DFT results

## Sr2ZnO2Br2 (C2/m), under biaxial strain of +1% in the (100) plane, other dimensions fixed
DFT-PBEsol results
static k value: 12.7

## LaRhF6 (R-3)
DFT-PBEsol results
static k value: 6.1

## Zn2HfTiO6 (R3)
DFT-PBEsol results
static k value: 36.1

## KRbLaYTe4 (P2/m)
DFT-r2SCAN results
static k value: 12.1

## BaSeI (Immm), on the lattice of BaTeI
DFT-PBEsol results
static k value: 8.3

## K4Pd2TeSe3 (Cm)
DFT-r2SCAN results
remark: doubtful
static k value: 10.0

## Rb3ScCl6 (R-3)
DFT-PBEsol results
static k value: 6.5

## BeHgS2 (R3m)
DFT-PBEsol results
remark: doubtful
static k value: 14.1

## Mg2ZnCdTe4 (Pm), (001) in-plane biaxial strain of -1.2%
DFT-PBEsol results
static k value: 9.4

## MgCd5Se6 (R3)
DFT-r2SCAN results
static k value: 9.2

## orthorhombic cadmium diphosphide, -1% uniaxial deformation along [010]
DFT-r2SCAN results
static k value: 10.6

## YSeO3F (P2_1/m)
DFT-r2SCAN results
static k value: 7.7

## ScHfTaO6 (P4_2nm), +3% uniaxial deformation along [100]
DFT-r2SCAN results
static k value: 31.8

## Mg5CdS2Se2Te2 (P1)
DFT-PBEsol results
static k value: 8.0

## AuIrO2 (P6_3/mmc)
SG4 results
remark: doubtful
static k value: 14.6

## Na2SrSiO4 (I-42m)
DFT-PBEsol results
static k value: 19.6